Simulation summary

## vacant Si site near the interface of SiO₂ on 4H-SiC(11̄00), 3-C, 1-O bonded site in 4H-SiC, 1.1 Å from interface 2
TASK results
remark: one site in one model; a metastable level in HSE06; includes a wider rearrangement of the stack; its rebonding leaves an atom further out short of a bond; a broken-symmetry spin state; the same calculation in HSE06 missed its lab check
Et − Ev (-1/-2), 4H-SiC: 1.89 eV

## baddeleyite (zirconia), F–Nb defect pair (Fᵢ–Nb_Zr), charge +1, spin 1/2, about C1 symmetry, nucleus: Nb with 7 O at 1.91 to 2.33 Å, part of the defect, 3.91 Å from the atom with the most spin
DFT-HSE06 results
remark: not checked against measurements; a lower, rearranged state exists
CQ(⁹³Nb): -81.4 MHz
ηQ: 0.43

## gaseous MnCp(CO), name: carbonyl(cyclopentadienyl)manganese
ωB97M-V//ωB97X-D3(BJ) results
remark: not checked against measurements; spin-contaminated
adiabatic electron affinity (AEA): 0.50 eV

## amorphous In-Ga-O with In:Ga = 1:2, O atom (bonded to 3 Ga at 1.88 to 1.93 Å), melt-quench model no. 6, without defects
HSE06 on r2SCAN geometries results
remark: such values missed their lab check; a learned potential made the glass
oxygen-17 quadrupolar coupling C_Q: 6.36 MHz

## alpha-alumina, Pb atom occupying an Al lattice site, spin-polarized, total moment 1 μB at charge state 0 and 0 μB at charge state -1
DFT-r2SCAN results
remark: such values missed their lab check
Franck–Condon energy EFC in final charge state 0, from the ground-state geometry of initial charge state -1: 1.18 eV
Huang–Rhys factor in charge state 0, starting from the geometry of charge state -1: 25
effective phonon energy ħΩ in charge state 0, along the 0/-1 configuration coordinate: 37 meV
Franck–Condon energy EFC in final charge state -1, from the ground-state geometry of initial charge state 0: 1.28 eV
Huang–Rhys factor in charge state -1, starting from the geometry of charge state 0: 27
effective phonon energy ħΩ in charge state -1, along the 0/-1 configuration coordinate: 37 meV

## CuCl(110), ligand transfer Cl* + Al(CH3)3 → CH3* + AlCl(CH3)2, which hands CH3 to a top Cu atom (originally bonded to 3 Cl), 1.60 nm² cell
RPBE//r2SCAN+rVV10 results
remark: not checked against measurements; the whole slab distorted, so it may not be the real surface
energy of adsorption before the reaction step (negative if bound): 0.28 eV
reaction energy from the separated reactants to the separated products, in the surface's lowest form found: -0.09 eV

## CH₃CH(CH₃)OH* → CH₃CH(CH₃)O* + H* on Rh(111) already carrying 3.0 × 10¹⁴ CH₂CHCH₂/cm², cell cross-section 1.01 nm^2
optB88-vdW//rev-vdW-DF2 results
remark: the same calculation in rev-vdW-DF2 missed its lab check on clean surfaces' barriers; any barrier to entering the layer is left out
transition-state energy referenced to the vapour-phase reactant: -0.02 eV

## CHCHCH* fragmentation step giving C₂H₂* + CH* on an Ir(100) slab
rev-vdW-DF2 results
remark: this method missed its lab check
forward activation barrier from the adsorbed reactant: 0.96 eV

## normal spinel magnesium aluminate, K interstitial, using elemental reference phases for the atomic chemical potentials
rev-vdW-DF2 with HSE06 band edges results
remark: a lower state may be missing; not checked against measurements
defect formation energy at mid-gap: 5.63 eV
ground-state defect charge for EF − EV = Eg/2: 1 e

## H-terminated Si(110) (apart from the reaction site), band of the bend of SiH bonded to three Si (8 modes per cell) at the reacting site after the step GaCl3(g) → GaCl2* + Cl* (at two bonded surface atoms (bare Si and bare Si)), supercell cross-section 1.3 nm²
DFT-PBEsol results
remark: not checked against measurements; the product may have lower forms; rough, from few k-points
IR intensity per cell summed over both in-plane directions: 2100 km/mol

## (O₂)_i in low-density a-InGaZnO₄ (ρ = 5.24 g cm⁻³), averaged over sites bordering voids
DFT-HSE06 results
remark: a learned potential made the glass; not checked against measurements; only 4 of 8 sites gave a value; it may sooner change its charge at most sites; a lower hop is often missed; one hop doesn't show how mobile it is; the sites that gave a value needn't be typical
smallest site-to-site hopping barrier of O₂ (one hop, charge 0): 2.03 eV

## beta-Ga2O3 in C2/m, Ca on Ga's site next to Ge on Ga's site, charge +1, spin 1/2, on the Ga site with 4 O at a mean 1.84 Å and the Ga site with 6 O at a mean 2.00 Å, about C1 symmetry, nucleus: Ga with 6 O at 1.93 to 2.07 Å, 2.07 Å from the atom with the most spin
PBEsol on HSE06 geometries results
nuclear quadrupole coupling constant (NQCC) of gallium-69: 10.2 MHz
N↑ − N↓ in the atom's Voronoi cell: -0.004 electrons